Gd3SnC (Pm-3m): calculated and measured properties

Lattice constant a: calculated: PBE 4.948 Å; PBEsol 4.879 Å | experiment: 4.93 Å (cubic antiperovskite)